Calculated properties

We ran r2SCAN meta-GGA on a neutral Cu interstitial in Ba3Hf2VO9 [P-3m1] (30-atom cell) (remark: doubtful) and found that its DOS within ~0.4 eV of EF is 0.136 states/eV per atom.
We ran HSE06 hybrid DFT on a neutral In vacancy in Ag4CuIn [P3m1] (24-atom cell) and found that its DOS within ~0.4 eV of EF is 0.263 states/eV per atom.
We ran r2SCAN meta-GGA on neutral Va_Li in LiH2AsOF6 [Imma, No. 74] (44-atom simulation cell) and found that its M_tot per cell is 1 μ_B.
We ran DFT (PBEsol) on V3SnGe5 [C2] and found that its DOS within ~0.4 eV of EF is 0.554 states/eV per atom, its modulus of rigidity (Hill average) is 95.99 GPa, its modulus of elasticity (Hill average) is 234.3 GPa, its maximum phonon frequency at Γ (simulation cell) is 278.6 1/cm, its ΔH_mix relative to VGe2 (P6222) and VSn2 (P6222) is 37.77 meV per atom and its Voigt-Reuss-Hill Poisson ratio ν_VRH is 0.221.
When the (100) surface plane of CaAuGa [Imm2, No. 44] (thickness t = 4.5 Å) is calculated with DFT (PBEsol), the calculated energy gap is 0.00 eV.
When the (110) surface plane of CoPt3 [Pmmm, No. 47] (thickness t = 6.6 Å) is calculated with HSE06 hybrid DFT, the DOS within ~0.2 eV of EF is 0.435 states/eV per atom and the maximum atom-resolved spin moment is 2.570 μ_B.
When the (100) surface plane of CaPt2AlGe [P4/nmm, No. 129] (thickness t = 6.1 Å) is calculated with DFT (PBEsol) (remark: doubtful), the DOS within ~0.2 eV of EF is 0.514 states/eV per atom.
When TaV3Cr2Co2 [I4mm, No. 107] is calculated with DFT (PBEsol), the bulk modulus B0 is 228 GPa.
When Al_Ta in ditantalum silicide [I4/mcm, No. 140] (site fraction 1/16) is calculated with HSE06 hybrid DFT, the DOS within ~0.4 eV of EF is 0.409 states/eV per atom.
We ran SevenNet-l3i5 (machine-learned potential) on P_Se (next to 3 Zr) in HfZrS2Se2 [P2/m, No. 10] (site fraction 1/8) (remark: doubtful: it includes the strain energy of another functional's geometry) and found that its ΔE_sub is 1.65 eV.
We ran MS1 on Mn2Cu2N [P4/mmm, No. 123] and found that its magnetic moment per atom is 1.34 Bohr magnetons per atom.
When the (001) surface plane of TiVGe [I4/mmm, No. 139] (thickness t = 13.8 Å) is calculated with HSE06 hybrid DFT, the WF is 3.44 eV.